Simulation summary

1. Re36SeN11 in R32, No. 155: BLYP electronic density of states near the Fermi level (within about 0.4 eV) 0.436 states/eV per atom
2. LiFeP in P4/nmm, (100) surface, 9.2 Å film: PET-OMat-S (machine-learned potential) surface energy 1.5 J m-2
3. NaGa4 in I4/mmm, No. 139, (100) slab, 8.4 Å thick film: PBEsol surface energy 0.7 J m-2
4. Ta3B2 in P4/mbm: PBE lattice parameter along the a axis 6.206 angstrom, unit-cell parameter c 3.299 angstrom, density ρ 14.75 g/cm³, average nearest-neighbor distance ⟨dNN⟩ 2.248 angstrom, shortest interatomic distance 1.901 angstrom; vs measured: a = 6.184, c = 3.286 Å (tetragonal, U3Si2 type), density = 15.01 g/cm³ (D5a, tetragonal)
5. LiCuIn2Te4 in I-4, No. 82: PBEsol density ρ 5.459 g/cm³, average nearest-neighbor distance ⟨dNN⟩ 2.638 angstrom, lattice parameter along the a axis 6.254 angstrom, unit-cell parameter c 12.61 angstrom, average nearest-neighbor distance around Cu (CN = 4) 2.558 angstrom, average nearest-neighbor distance around Li (CN = 4) 2.700 angstrom
6. NaCl-type KI, (001) slab, 10.5 Å thick film: PBEsol ionization energy 5.7 eV; vs measured: KI (Fm-3m): ionisation energy = 7 eV (approximate intrinsic photoelectric threshold, photoemission threshold)
7. Ba4Si3GeO12 in P1: r2SCAN reciprocal of the direction-averaged inverse hole effective mass 3.769 m₀
8. Nb2O5 in Pmmn, (010) surface, 19.3 Å film: PBEsol ionization energy 5.8 eV; vs measured: Nb2O5 (phase not stated): ionisation energy = 7.79 eV